At the ωB97M(2)//PBE0-D3(BJ) level, the gas-phase reaction Al(CH3)ClI → AlCl + CH3I (remark: the same calculation in ωB97M-V missed its lab check on main-group barriers; the program warned about an electronic state) shows an enthalpy of activation at 298 K for a single step of 401.5 kJ/mol.
At the DFT-r2SCAN level, V_O + H near the interface of a-HfO$_2$ on a-In$_3$GaZn$_2$O$_8$ (a-In$_3$GaZn$_2$O$_8$ side of interface 2, d = 0.5 Å) (remark: one site in one model; the defect moves or rebonds away from this site; a lower structure may be missing; the passivant doesn't stay bonded at the defect; includes a wider rearrangement of the stack; not checked against measurements) shows a DFT reaction energy of passivation against H$_2$ molecules, E$_F$ at mid-gap in amorphous In$_3$GaZn$_2$O$_8$ (negative values exothermic) of -1.05 eV.